First-principles data

crystal, space group, case, functional, remark, result
BSbO4, I41/amd, -, DFT-PBEsol, -, mean atomic volume 9.1 Å^3/atom
C15 Laves phase BaPd2, Fd-3m, "neutral Pd vacancy, 24-atom cell, Ba-rich", DFT-r2SCAN, -, defect formation enthalpy ΔH_f 0.63 eV
GeBi2Te4, R3m, "sheet, 2 layers", rVV10, -, mean nearest-neighbour distance 3.070 angstrom; thickness t measured between outermost atomic centres 25.69 angstrom; mean spacing of neighbouring layers 14.26 angstrom
Pd3Mg2O8, P63mc, "neutral V_Mg defect (6-fold site), pure-element reservoirs, 26-atom supercell", revPBE, doubtful: it includes the strain energy of another functional's geometry, defect formation enthalpy ΔH_f 7.01 eV
InAgGe2O6(11-20) surface, R-3, 5.2 Å slab, HSE06@PBE, -, valence band maximum below the vacuum level 6.97 eV
Ti5Zr, P-6m2, "vanadium-on-Zr substitution, 1 of 4 replaced", DFT-PBEsol, -, electronic density of states near the Fermi level (within about 0.4 eV) 1.263 states/eV per atom; DOS spin polarization near E_F 0.44 %; M_tot per cell 0.220 μ_B; max. atomic spin moment m_s 0.199 μ_B
Cu2SrSb2, P4/nmm, -, DFT-PBEsol, -, mean atomic volume 21.8 Å^3/atom
ZnCdS2(10-10) surface, P63mc, 10.4 Å slab, DFT-HSE06, -, theoretical band gap E_g 2.21 eV
Ga3PAsSb, Imm2, "(100) surface, 10.1 Å film", DFT (LDA), -, valence band maximum below the vacuum level 4.79 eV
galena (PbS), Fm-3m, "(110) face, 10.6 Å slab", DFT-PBEsol, doubtful: it includes the strain energy of another functional's geometry, surface energy per unit area 0.56 J/m²
GaInPAs, Pmm2, "Pb_In defect, in-plane biaxial strain of -1%, (001)-oriented ({001} in the tetragonal setting), 1 of 8 sites doped", DFT-PBE, -, lattice constant a 4.070 angstrom; lattice parameter b 4.097 angstrom; unit-cell parameter c 6.008 angstrom; mean distance between the dopant and its 4 nearest neighbours 2.732 angstrom; change in cell volume per atom 1.190 %
Sr2Ag2AsPb(11-20) surface, P-6m2, 4.7 Å slab, PBE+D3(BJ), -, electronic density of states near the Fermi level (within about 0.2 eV) 0.960 states/eV per atom
C-type Y2O3, -, "neutral V_Y defect (site 1 of 2), oxygen-rich, 40 atoms/cell", DFT-PBE, -, defect formation enthalpy ΔH_f 4.63 eV
TaAlO4(010) surface, C2/c, 5.0 Å slab, HSE06@PBE, -, theoretical band gap E_g 4.84 eV
Ta3CN2, Amm2, "(010) surface, 9.0 Å film", DFT-PBEsol, -, electronic density of states near the Fermi level (within about 0.2 eV) 0.512 states/eV per atom
Zn6P3Br2Cl, P31m, -, r²SCAN+D4+SOC, -, ΔH_f -0.55 eV/atom